Task: estimate the r2SCAN result for Cl on the Ni site at the CSL interface between Si-terminated NiSi<sub>2</sub>(111) and Si-terminated 3C-SiC(111) (solute at the most compressed of the Ni sites, 1.13 nm² of interface per solute, matching 9:13 surface unit cells, rotated 13.9°, SiC at 2.9% and 2.9% strain) (remark: not checked against measurements; an idealized interface, with no sites tried inside the SiC; the solute relaxes over 1 Å off that site).
Answer: segregation energy E<sub>seg</sub> (zero: solute substituting in bulk NiSi<sub>2</sub>, negative: bound) -1.61 eV